Task: estimate the rev-vdW-DF2 result for subsurface interstitial H under the Si-terminated Mo3Si(110) surface (1.5 H atoms/nm², most stable site 2.15 to 4.3 Å deep).
Answer: H z-coordinate relative to the top atoms of the clean slab (positive towards vacuum) -4.11 Å, nearest-neighbor H–Mo distance 1.79 Å and Bader charge on H -0.46 e

Q: What does rev-vdW-DF2 give for AbA/BcB/CaC-stacked 3-layer WSe2 (sites lettered from the bottom, anions in capitals, doped by two symmetric gates, carriers at 300 K, atoms held fixed) (remark: not checked against measurements; rough if the carriers fill a light pocket)?
A: The EF relative to the VBM (ps = 3×10¹³ cm⁻²) is -62 meV, the EF relative to the VBM (ps = 1×10¹³ cm⁻²) is -9 meV, the EF relative to the VBM (ps = 0.3×10¹³ cm⁻²) is 31 meV, the height of the Fermi level above the bottom of the conduction band at 0.3×10¹³ electrons per square centimeter is -67 meV, the height of the Fermi level above the bottom of the conduction band at 1×10¹³ electrons per square centimeter is -33 meV and the height of the Fermi level above the bottom of the conduction band at 3×10¹³ electrons per square centimeter is 2 meV.